First-principles data

According to B2GP-PLYP-D3(BJ)//ωB97X-D3(BJ), the gas-phase dissociative ionization e⁻ + SiH2(NHtBu)2 → SiH2(NHtBu)⁺ + NHtBu + 2 e⁻ (remark: not checked against measurements) has a thermochemical threshold at 0 K of 10.39 eV.
At the B2GP-PLYP-D3(BJ)//ωB97X-D3(BJ) level, the gas-phase dissociative ionization e⁻ + IrCp(PMe3) → IrCp⁺ + PMe3 + 2 e⁻ (remark: not checked against measurements) shows a thermochemical threshold at 0 K of 9.48 eV.
According to HSE06 on r²SCAN geometries, an O atom (bonded to 2 In and 1 Zn at 1.96 to 2.11 Å) in non-crystalline InGaZnO4 formed by cooling at 3 kelvin per picosecond (defect-free, quenched sample 8) (remark: such values missed their lab check; a learned potential made the glass; the sign means little, as η is near 1) has a ¹⁷O quadrupolar coupling constant C_Q of 4.99 MHz.
According to r²SCAN on r²SCAN+rVV10 geometries, a Zr atom (bonded to 3 N and 5 C) of intact adsorbed ZrCp(NMe2)3 on hydroxylated monoclinic HfO2(-111), with 2.3 terminal OH and 2.3 bridging OH per nm² (coverage 0.76 per nm²) has a ground-state q_Bader(Zr) of 2.28 e, a Zr Bader charge (core-hole state, incl. hole charge) of 2.14 e and an adsorbate Bader electron gain in the core-hole state (overstates charge transfer) of 0.13.
At the harmonic transition-state theory on rev-vdW-DF2 level, *CH3CCHC(CH2)O → *CH3CCHC(CH)O + *H over Mo(321) (remark: this method missed its lab check on barriers) shows a log10(k1/s⁻¹), forward step, T = 200 °C of 6.6, a log10(k1/s⁻¹), forward step, T = 300 °C of 7.7, a log10(k1/s⁻¹), forward step, T = 400 °C of 8.5 and a base-10 logarithm of the per-site reverse rate constant in s⁻¹ at 300 °C and unit coverages of 3.0.
According to RPBE//rev-vdW-DF2, the reaction N(CH3)2* → CH3NCH2* + H* on Ni/Si-terminated NiSi(111) has a forward activation barrier from the adsorbed reactant of 1.03 eV.
At the r²SCAN ΔSCF on r²SCAN+rVV10 geometries level, a surface W atom (bonded to H and 10 W, and to C and Si of the adsorbate; 0.1 Å above the adsorbate-free surface's top heavy atom; one of 2 alike) beside the adsorbed product of the step SiMe3(NMe2) → SiMe3* + NMe2* on clean W(110) (coverage 0.88 per nm²) (remark: its lab check passed, but had no case like this; the product may have lower forms) shows a W 4f7/2 core-level binding energy relative to EF (calibrated against one experimental peak) of 31.32 eV, a W 4f7/2 relative binding energy (substrate line set to zero) of -0.07 eV, an initial-state component of the W 4f7/2 binding energy shift with respect to the substrate line of 0.08 eV and a final-state (screening) contribution to the W 4f7/2 binding energy shift from the substrate line of -0.15 eV.
At the RPBE//rev-vdW-DF2 level, Cl transfer from adsorbed TiCl4 to the Si/Ti-terminated C54-TiSi2(131) surface (unit cell with a < b < c) to give TiCl3* and Cl* (remark: this method puts whole depositions too far uphill) shows a reaction energy E_rxn, non-interacting separate adsorbates of -1.45 eV.
At the RPBE ΔSCF on r²SCAN+rVV10 geometries level, a P atom (bonded to 3 H, and to Ti of the surface) of intact adsorbed PH3 on bare TiN (100) substrate (coverage 0.86 per nm²) (remark: its lab check passed, but had no case like this) shows a P 2p3/2 core-level binding energy relative to EF (calibrated against one experimental peak) of 131.68 eV.
At the optB88-vdW//r²SCAN+rVV10 level, the reaction Hf(NMe2)4 → C8H23HfN4* + H* (by C-H scission, on the surface's metal atoms; Hf(NMe2)4 = tetrakis(dimethylamido)hafnium) on Ru(0001) surface covered by a quarter monolayer of oxygen on hcp sites in a (2×2) pattern (1.01 nm² cell) (remark: not checked against measurements) shows an energy of the adsorbed products relative to the separated reactants of -2.19 eV.
According to RPBE, Ag on Si's site in CoSi (P213) (remark: not checked against measurements; it's magnetic in only some functionals) has a relative formation energy of Ag (most stable site = 0) under extreme Co-rich conditions, at which a native defect forms at no energy cost of 0.00 eV, a relative formation energy of Ag (most stable site = 0) under extreme Si-rich conditions, at which a native defect forms at no energy cost of 1.68 eV and a formation energy relative to the most stable Ag site, at the midpoint of the chemical potential range of 0.00 eV.
According to DFT (PBEsol), an iron interstitial in cubic indium(III) oxide (charge +3, 5 unpaired electrons) (remark: rough, as an atom is too loosely held to be harmonic) has a Fe–O stretching force constant for the 3 nearest O neighbors of 5.4 eV/Å², a Fe–O stretching force constant for the 4th to 6th nearest O atoms of -1.8 eV/Å² and a radial force constant of the shortest Fe–In pair of 6.4 eV/Å².
According to rev-vdW-DF2//r²SCAN+rVV10, the reaction [C2H3O2]* + Mo(NMe2)4 → NMe2* + [C2H3O2]Mo(NMe2)3 (Mo(NMe2)4 = tetrakis(dimethylamido)molybdenum) at a full inhibitor layer of acetic acid (bound by AcOH + OH* → C2H3O2* + H2O; 3.4 per nm²), less one molecule per cell, on a-SiO2 with a surface OH coverage of 4.1 per nm² (1.45 nm² cell) (remark: not checked against measurements; one patch of a glass that a learned potential made; the slab has a lower form) has an energy of the adsorbed products relative to the separated reactants of -0.70 eV and a ΔE_rxn (separated reactants → separated products) of -0.12 eV.
According to DD-r²SCAN, the fluorine-magnesium pair (F_{O}–Mg_{Al}) in sapphire (aluminum oxide) (in its lowest form at each charge) (remark: the supercell may bias an open shell's anisotropy; not checked against measurements) has a lowest principal elastic dipole moment at charge +1 and EF = Ev (positive sign: defect expands the lattice) of 6.8 eV, an intermediate principal double-force moment of the defect (elastic dipole, positive = expansive), charge +1, Fermi level at the top of the valence band of 8.9 eV and a maximum principal elastic dipole, charge +1, EF − E_VBM = 0 (positive for expansion) of 14.7 eV.
At the r²SCAN-D4//ωB97X-D3(BJ) level, gaseous CuCp(OH2) (name: aqua(cyclopentadienyl)copper) (remark: not checked against measurements) shows an ionisation energy (vertical) of 6.75 eV, an ionization energy (adiabatic, cation rearranged) of 6.57 eV, an EA_v of 0.35 eV, an EA (adiabatic, anion made up of loosely associated fragments) of 0.40 eV and a VDE (anion optimizes to a loose complex of fragments) of 1.89 eV.
At the ωB97M-V/SMD//B3LYP-D4 with 12 explicit outer waters and a learned potential's vibrations level, the aqueous conversion of [SnF(OH)2]⁻ (trigonal pyramidal, singlet) to [SnF(OH)2(H2O)]⁻ (seesaw, singlet) (balanced by liquid water) (remark: not checked against measurements; unsure by about 10 kJ/mol) shows a standard free energy change ΔG° at 25 °C of 17.0 kJ/mol.
At the DFT-LDA level, monoclinic ZrO2, space group P21/c, doped with bismuth (6.25% of cation sites) and containing 1.56% compensating oxygen vacancies (stress-free, one quasi-random Zr30Bi2O63 cell) (remark: not checked against measurements) shows an orientationally averaged ε∞ of 5.43.
At the B2GP-PLYP-D3(BJ)//ωB97X-D3(BJ) level, the gas-phase ion-pair formation e⁻ + ZnMeEt → ZnMe⁻ + C2H5⁺ + e⁻ (remark: not checked against measurements) shows a thermochemical threshold at 0 K of 10.14 eV.
According to r²SCAN-D4//PBE0-D3(BJ), the gas-phase reaction Zn(C2H5)(hfac) → Zn + CH3CH2OC(CF3)CHC(CF3)O (hfac: hexafluoroacetylacetonate) (remark: not checked against measurements) has a reaction enthalpy at 298 K of 211.5 kJ/mol.
At the r²SCAN with semicore states level, an In atom (bonded to 5 O at 2.06 to 2.25 Å) in amorphous mixed oxide of indium, gallium and zinc in the atomic proportions 4:2:3 (defect-free, quenched sample 6) (remark: such values missed their lab check, which had only other elements; a learned potential made the glass) shows a C_Q (e²qQ/h) of ¹¹⁵In of 164 MHz.
According to PBE0-D3(BJ)//ωB97X-D3(BJ), the gas-phase dissociative electron attachment e⁻ + BBr3(OMe2) → BBr2(OMe2)⁻ (as loosely held pieces) + Br (remark: not checked against measurements) has a thermochemical threshold at 0 K of 3.03 eV.
According to PBEsol on HSE06 geometries, the mean line of the regular O atoms inside the bixbyite In2O3 in a stack of amorphous Al2O3 layer on a bixbyite-structured In2O3(001) substrate (remark: one small model of the interface) has a standard deviation of per-atom O 1s shifts in the initial-state approximation of 0.05 eV.
According to r²SCAN+rVV10 on rescaled rev-vdW-DF2 geometries, O_Sc in ScSi(010) (Sc termination, depth 2.6 Å) (axes c < a < b, O relaxes off the site) (remark: the same calculation in rev-vdW-DF2 missed its lab check on pure metals) has a reaction energy for substituting O for Sc, consuming H2O(g) and releasing H2(g) and Sc(s) of 2.13 eV and an energy change on moving the impurity to this site from an equivalent site 4.8 Å below the surface of -0.19 eV.
According to rev-vdW-DF2 on r²SCAN+rVV10 geometries, the reaction Ta-O + H2 → Ta-H + H-O of one molecule with one Ta-O bond in amorphous Ta2O5 network (at one 1.98 Å bond picked for a low transition state and for a low product, with the attacked Ta bonded to 5 O, and the leaving O to 2 Ta at an angle of 105° to the bond) (remark: not checked against measurements; a learned potential made the glass; the search is unsure in glasses with a metal) has an E(pre-reaction complex) − E(empty glass) − E(free molecule) of 0.01 eV.